Calculated properties

| crystal | space group | case | theory | remark | result |
|---|---|---|---|---|---|
| InAsS4 | I-4, no. 82 | - | QSGW with the vertex | - | Eg (QSGW with vertex corrections) 3.60 eV; Eg^dir (QSGW + vertex) 3.75 eV |
| SrAl4O7 (strontium dialuminate) | C2/c, no. 15 | - | G₀W₀@r²SCAN (with r²SCAN's spin-orbit coupling added) | - | calculated smallest direct gap from G0W0 with spin-orbit coupling 6.96 eV; calculated energy difference between the lowest direct and fundamental quasiparticle gaps (G₀W₀ including spin–orbit coupling) 0.00 eV |
| GaSnO3 | P-31m, no. 162 | - | HSE | - | calculated band-gap energy 2.87 eV |
| Hg3CdS4 | I-42m, no. 121 | (001) surface plane | r²SCAN | on (001), next to Hg and S | energy barrier for dissociating gaseous H2 on the surface (r²SCAN) 1.27 eV; E_ads(dissociated H2, adjacent fragments, r2SCAN) 0.53 eV; transition-state (TS) energy for H2 splitting at the r2SCAN level 1.27 eV |
| IrCu | P4/nmm, no. 129 | (001) surface plane | BEEF-vdW, on RPBE's structures | - | adsorption energy ΔE_H calculated with the BEEF-vdW functional 0.09 eV; BEEF-vdW-computed energy of adsorption for CO -0.95 eV; ΔΔE_ads(H − CO) from DFT with BEEF-vdW 1.04 eV |
| YNb2Ga4 | I4/mmm, no. 139 | - | r²SCAN | - | density ρ 7.32 g/cc; E_compound − E_competing phases 26 meV atom⁻¹; cohesive energy Ec 4.60 eV/atom; density of states at the Fermi level 0.37 per eV per atom |
| Hf3Tc2In | P4/mmm | - | r²SCAN | - | modulus of rigidity 74 GPa; Young's modulus 192 GPa |
| Hf5ZrN5 | C2/m | (010) surface | r²SCAN | - | r2SCAN E_ads(H2O, molecular) -0.83 eV |
| CaGa2Se4 (calcium selenogallate) | Fddd, no. 70 | (011) surface plane | r²SCAN | - | γ_surf 0.39 J/m² |
| ScMn6Ga2Ge4 | P-6m2, no. 187 | (0001) surface plane | r²SCAN | - | γ_surf 1.29 J/m² |
| Mg2HgS3 | Fdd2, no. 43 | - | r²SCAN | - | ionisation energy of a hydrogen-like donor 49.0 meV; aB* of a hydrogen-like donor 15.9 Å; total (electronic + ionic) dielectric constant ε0 for screening of a point charge 9.3 |
| K2TeBr2Cl4 | I4/m, no. 87 | - | r²SCAN+rVV10 | - | formation energy -1.40 eV/atom |
| Na2GeO3 (sodium germanate) | Cmc21, no. 36 | - | r²SCAN | - | net magnetization 0.00 μB per atom |
| α-CoSn3 | - | - | LDA | - | net magnetization 0.00 μB per atom |
| Ca7MgPd8Te8O48 | P-3, no. 147 | - | r²SCANh | - | calculated band-gap energy 3.23 eV |
| cubic perovskite cesium magnesium fluoride | - | anion: F | r²SCAN | - | reaction energy for hydrolysis to HF 0.45 eV per H₂O |